First-principles data

DFT (PBEsol) gives Inᵢ in sinoite (Si₂N₂O) (at the global minimum of its migration energy profile) (remark: not checked against measurements) a defect relaxation volume in charge state +1 at EF = E_VBM of 12.0 Å3 and a V_rel (q = +1, EF = CBM) of 22.4 Å3.